We ran PBEsol on HSE06 geometries on the Nb(Hf)–V(O) pair in monoclinic HfO₂ (charge -1, spin 1, on the O site with 4 Hf at a mean 2.20 Å, about C1 symmetry, nucleus: Hf with 6 O at 2.00 to 2.27 Å, 3.28 Å from the atom with the most spin) (remark: hardly checked against measurements for such a metal; the isotropic part lacks core polarization) and found that its Hf-177 isotropic HFCC is -8.38 MHz and its dipolar ¹⁷⁷Hf hyperfine coupling constant T (A∥ = a_iso + 2T) is -0.91 MHz. We ran HSE06-D3(BJ)//r2SCAN+rVV10 on the reaction O-Zr(C5H5)(NMe2)2* + OH → O-Zr(C5H5)(NMe2)(NMeCH2)* + H2O (hydrogen abstraction by a radical; following O-H* + ZrCp(NMe2)3 → O-Zr(C5H5)(NMe2)2* + HNMe2; the grafted Zr is bonded to one O of the surface) on α-cristobalite SiO2(101) with 4.9 single silanols per nm² (1.63 nm² cell) (remark: not checked against measurements) and found that its overall reaction energy ΔE (isolated reactants → isolated products) is -1.24 eV.